First-principles data

DFT-r2SCAN predicts that NbNiCuZn in P4mm has a free-carrier plasma energy without interband screening of 5.94 eV, a minimum unscreened plasma energy over polarizations of 4.74 eV, a lowest plasmon excitation energy of 14.29 eV, a plasmonic quality factor −ε1/ε2 at 633 nm of 0.53, an absorptance averaged over the solar spectrum in the opaque limit of 35 % and a T_vis of a 10 nm film of 34 %.